We ran GGA-PBEsol on Cu2CdGeSeTe3 in Cm, #8 (biaxial ε_∥ = -1.5%, (001) plane) and found that its lowest zone-centre optic mode frequency (negative when imaginary) is 41.28 cm-1. We ran r2SCAN+D3(BJ) on Rb2CaMgBi2 in P-4m2, #115 (remark: doubtful) and found that its average electronic part of the relative permittivity is 7.041 and its directionally averaged long-wavelength refractive index is 2.654. When Rb3TlIn4Se4 in Cm, #8 is calculated with GGA-PBEsol, the mean bond length at the Rb site for 14-fold coordination is 3.847 Å and the mean bond length at the Tl site for 14-fold coordination is 3.836 Å. When MoAlB4 in P6/mmm, #191 (uniaxially strained by -1.6% along [1-100]) is calculated with HSE (remark: without LO-TO splitting), the ω_max(Γ) is 941 cm-1. When CsInW2O8 in P-3m1, #164 (biaxial ε_∥ = -1%, (10-10) plane) is calculated with SevenNet-l3i5 (machine-learned potential), the V/N is 21.8 Å3/atom. We ran LDA (VWN) on MgZr4Ag in P4/mmm, #123 (same cell size and shape as MgZr4Cu) and found that its calculated energy band gap is 0.00 eV. When YAgS2 in P3m1 is calculated with HSE, the calculated energy band gap is 3.15 eV. We ran GGA-PBEsol on LiGdPtGe2 in I-4m2, #119 and found that its lowest zone-centre optic mode frequency (negative when imaginary) is 83.93 cm-1. When Au2Se2BrCl in P1, #1 is calculated with r2SCAN+D3(BJ), the V/N is 26.9 Å3/atom. When MgNb2Ti in P4/mmm is calculated with HSE (remark: doubtful), the density of states within about 0.2 eV of the Fermi energy is 0.728 states/eV per atom and the avg. Fermi velocity v_F is 2.812 10⁵ m/s. When SrCa3Cd2O6 in C2 is calculated with MACE-MPA-0+D3(BJ) (machine-learned potential), the arithmetic mean of the Voigt and Reuss shear moduli is 61.21 GPa, the Young's modulus (Voigt–Reuss–Hill average) is 154.7 GPa, the highest Γ-point phonon frequency of the simulation cell is 458.3 cm-1, the excess enthalpy over a mechanical mixture of C2/m SrCa5O6 and C2/m SrCd5O6 is -15.93 meV per atom, the ν_H is 0.264 and the longitudinal sound velocity v_l (polycrystalline) is 6.053 km s⁻¹. We ran r²SCAN on Sr2Mg2PdPtSi4 in C222 (+0.75% biaxial strain in the (100) plane) and found that its V/N is 19.8 Å3/atom. We ran GGA-PBEsol on Ta3V3N4 in P4mm and found that its V/N is 10.7 Å3/atom. We ran r²SCAN on MnTiF6 in P-1 and found that its highest spin moment of any atom is 4.582 Bohr magnetons. When Be2Zn3CdSe2S2Te2 in P1, #1 is calculated with r²SCAN, the highest Γ-point phonon frequency of the simulation cell is 486.1 cm-1 and the excess enthalpy over a mechanical mixture of P1 Be2Zn3CdSe4Te2 and P1 Be2Zn3CdS4Te2 is 12.81 meV per atom. When InAl2GaSb4 in I-4, #82 is calculated with PBEsol+D3, the effective mass of electrons is 0.04 mₑ.